compound  symmetry  method  result
SrIrN  P42/mmc  r2SCAN meta-GGA  reflectance at a wavelength of 450 nm 42 %; reflectance at a wavelength of 550 nm 34 %; reflectance at a wavelength of 633 nm 58 %; reflectance at a wavelength of 650 nm 59 %
MgTi3Ni4  R-3m  r2SCAN meta-GGA  abs. cross section per particle volume (small sphere in water, 400–700 nm) 11 μm²/μm³; abs. cross section per particle volume (small sphere in water, 700–1350 nm) 8.0 μm²/μm³
Ca2PtGa  P2_1/m, #11  r2SCAN meta-GGA  calculated band gap with SOC 0.00 eV
Rb2MnBr6  Fm-3m, #225  r2SCAN+U+rVV10  bromine electric field gradient (EFG) asymmetry parameter 0.00; Br quadrupolar coupling magnitude 306 MHz; highest Br NQR frequency 153 MHz